Simulation summary

r2SCAN meta-GGA gives a Si dangling bond (three C back bonds) near the interface of SiO$_{2}$ with the polar faces of 4H-SiC (0.8 Å into the 4H-SiC from interface 1, the Si face, (0001), of 4H-SiC against SiO2, total charge 0, reaction: Si• + HCl → Si-Cl + H) (remark: one path at one site in one model; the released atom ends up bonded, not free; not checked against measurements) a TS energy referenced to the separated reactants, neutral dangling bond and gas-phase HCl of 1.96 eV, an E$_{FS}$ relative to neutral DB + HCl(g) of -0.47 eV and a reaction energy from isolated reactants to isolated products of 1.59 eV.
HISS gives a gallium dangling bond back-bonded to three nitrogen atoms near the interface of SiO$_{2}$ on polar GaN faces (0.7 Å into the GaN from interface 1, the Ga face, (0001), of GaN against SiO2, total charge 0, reaction: among the atoms of Ga• + HCl, a step that breaks O-H and forms Ga-Cl) (remark: one path at one site in one model; a more direct path may be much lower; an end point may not be fully relaxed; no saddle lies above both ends; not checked against measurements) a TS energy referenced to the separated reactants, neutral dangling bond and gas-phase HCl of 0.76 eV.
RPBE gives a Si dangling bond (backed by three O) near the interface of SiO2 on Si(001) (model 2) (2.6 Å into the amorphous SiO2 from interface 1, total charge 0, reaction: among the atoms of Si• + HCl, a step that breaks H-Cl and Si-H and forms Si-H and Si-Cl) (remark: one path at one site in one model; a more direct path may be much lower; not checked against measurements) a TS energy referenced to the separated reactants, neutral dangling bond and gas-phase HCl of 1.47 eV.
LC-ωPBE predicts that a Si dangling bond (backed by two N and one O) near the interface of Si2N2O on Si(001) (3.5 Å into the amorphous Si2N2O from interface 1, total charge 0, reaction: Si• + HCl → Si-Cl + H) (remark: one path at one site in one model; an end point may not be fully relaxed; more than one step, with one saddle converged; not checked against measurements) has a TS energy referenced to the separated reactants, neutral dangling bond and gas-phase HCl of 1.46 eV.
RPBE predicts that a Ge dangling bond (backed by three O) near the interface of GeO2 on Ge(001) (3.7 Å into the amorphous GeO2 from interface 2, total charge 0, reaction: Ge• + HCl → Ge-Cl + H) (remark: one path at one site in one model; the released atom ends up bonded, not free; an end point may not be fully relaxed; more than one step, with one saddle converged; not checked against measurements) has a TS energy referenced to the separated reactants, neutral dangling bond and gas-phase HCl of 2.03 eV.
r2SCAN+rVV10 gives a trivalent silicon defect (neighbors: 2 Ge + 1 Si) near the interface of Si-lattice-matched strained Si$_{0.75}$Ge$_{0.25}$(001) with a HfO$_{2}$-on-SiO$_{2}$ dielectric (0.6 Å into the Si0.75Ge0.25 from interface 4, the lower (001) face of Si0.75Ge0.25 against SiO2, total charge 0, reaction: Si• + HCl → Si-Cl + H) (remark: one path at one site in one model; a route with other bond changes is lower; the released atom ends up bonded, not free; not checked against measurements) a TS energy referenced to the separated reactants, neutral dangling bond and gas-phase HCl of 1.19 eV.